crystal	space group	system	method	remark	result	measured
RaSrCaFeO6	F-43m	-	HSE06	doubtful: it includes the strain energy of another functional's geometry	enthalpy of formation -1.99 eV per atom	-
tetragonal CaTiO3	I4/mcm	+0.8% uniaxial strain along [100]	evGW@r2SCAN	-	calculated Eg^dir 4.970 eV	unstrained CaTiO3 (orthorhombic perovskite, Pnma): smallest direct gap = 3.5 eV (Gamma-Gamma, approximate)
Ba₂CuAgSb₂ (barium copper silver antimonide)	P6̄m2	+2% [112̄0] uniaxial strain	PET-MAD-S 1.6 (machine-learned potential)	-	strain energy 2.982 meV per atom; uniaxial tensile stress (negative in compression) 1.494 GPa	-
intermetallic PtCuGaMg	F4̄3m	-	MACE-MPA-0 (machine-learned potential)	-	atomic volume 14.8 Å³ per atom	-
Ga₇PAs₄Sb₂	R3m	-	PET-MAD-S 1.6 (machine-learned potential)	-	atomic volume 24.1 Å³ per atom	-
Y₄SeTe₂	R3̄m	-	LDA	-	atomic volume 27.0 Å³ per atom	-
FePtSe (iron platinum selenide)	P3̄m1	-	rev-vdW-DF2	-	spectral reflectance at 589 nm 54.55 %; index of refraction at 589 nm 3.115; extinction coefficient at 589 nm 3.237; index of refraction at 193 nm 1.794; extinction coefficient at 193 nm 2.011	-
AgLuS₂ (silver lutetium sulfide)	R3̄m	-	LDA	doubtful	hole effective mass mh* harmonically averaged over directions 0.334 m_0	-
intermetallic BaAg₂ZnPb	Imm2	-	PBEsol	-	DOS within ~0.2 eV of EF 0.396 states/eV per atom; G_VRH 16.26 GPa; aggregate Young's modulus Y (VRH) 44.22 GPa; νH 0.360; longitudinal sound speed in the polycrystalline material 2.977 km s⁻¹; S-wave velocity of the polycrystalline material 1.393 km s⁻¹	-
Fe6Co	R-3m	at 1.5 GPa	MEAM (force field)	-	atomic volume 11.6 Å³ per atom	-
La₂AlTe (lanthanum aluminum telluride)	R3̄m	-	r²SCAN	-	mass density 5.316 g/cm3; mean NN distance 3.236 Å; lattice constant a 4.372 Å; lattice parameter c 24.48 Å; Al-site bond length averaged over the 6 nearest neighbours 3.226 Å	-
Ba₂ScTaO₆ (barium scandium tantalum oxide)	P4/mmm	-1.5% [001] uniaxial strain	PBEsol	-	strain energy 2.650 meV per atom; uniaxial tensile stress (negative in compression) -3.939 GPa	-
ZrRhAl5	P4/mmm	-	AM05	-	DOS within ~0.2 eV of EF 0.326 states/eV per atom	-
Zn2CrSe4	P-42m	-	LDA	-	total magnetic moment per atom 0.29 Bohr magnetons per atom	-
RbLiZnTe₂ (rubidium lithium zinc telluride)	I4̄m2	-	r²SCAN	-	compression modulus 23 GPa	-
NTe	Cmcm	relaxed from Cmcm	SCAN+rVV10	-	enthalpy of formation 0.82 eV per atom	-